rhombohedral ordered Mg0.2Zn0.8S0.6Se0.4 (space group R3m) by LAK => theoretical band gap 2.43 eV
tetragonal K2SrCdSb2 (space group P-4m2), on the lattice of Rb2SrCdSb2 by DD-PBE0 => theoretical band gap 1.07 eV
trigonal Hf2Sn3S4Se6 (space group P3m1) by LDA => theoretical band gap 0.29 eV
NbS2 (space group P63/mmc), -1% uniaxial strain along [11-20] by OFR2 => theoretical band gap 0.00 eV; vs measured: unstrained NbS2 (phase not stated): band gap 0 eV (a metal, no gap)